Simulation summary

compound & case & method & remark & log10 of the prefactor in s⁻¹ (including the zero-point term, 25 °C) & log10 of the rate constant in s⁻¹ (once the molecule is beside the bond, 400 °C) & log10 of the rate per bond in s⁻¹ (in equilibrium with the gas at 1 bar, 400 °C) & log10 of the prefactor in s⁻¹ (including the zero-point term, 400 °C) & log10 of the rate constant in s⁻¹ (once the molecule is beside the bond, 900 °C) & log10 of the rate per bond in s⁻¹ (in equilibrium with the gas at 1 bar, 900 °C) \\
\hline
non-crystalline SiC hydrogenated to 42 at.% H (cell formula Si40C44H60) & reaction Si-CH3 + CH3OH → Si-OCH3 + CH4 of one molecule with one Si-CH3 bond, one Si–C bond (1.85 Å, chosen for a low saddle-point energy), Si under attack 4-fold coordinated by C, leaving C shared by 3 H and 1 Si at 105°, 111° and 116° to the bond & transition-state theory on r²SCAN+rVV10 & not checked against measurements; the glass is a bond-switching model; no tunnelling or back reaction & 15.2 & 2.5 & -7.8 & 13.8 & 6.9 & -2.6 \\